harmonic transition-state theory on RPBE//rev-vdW-DF2 run on reaction Ir(acac)* + O* → Ir(CH3C(O)CC(CH3)O)* + OH* on Ir(111), acac: acetylacetonate finished: log10(kf/s⁻¹) at 200 °C, per site at unit coverages = 3.9, log10(kf/s⁻¹) at 300 °C, per site at unit coverages = 5.7, log10(kf/s⁻¹) at 400 °C, per site at unit coverages = 6.9, log10 kb (s⁻¹ per site, unit coverages) at 300 °C = 8.1
harmonic transition-state theory on r²SCAN+rVV10//rev-vdW-DF2 run on surface reaction cyclo[C(CH₂CH₃)(SiCl₂)CHCHCHCH](ads) → EtCp(ads) + SiCl₂(ads) on NiSi(111) with mixed Ni/Si termination (remark: the same calculation in rev-vdW-DF2 missed its lab check on barriers; a lower path, on which other bonds change too, may exist; a much lower path may exist) finished: log10 kf(200 °C) in s⁻¹ = -5.0, log10 kf(300 °C) in s⁻¹ = -1.7, log10 kf(400 °C) in s⁻¹ = 0.6, log10 kb (s⁻¹ per site, unit coverages) at 300 °C = -8.3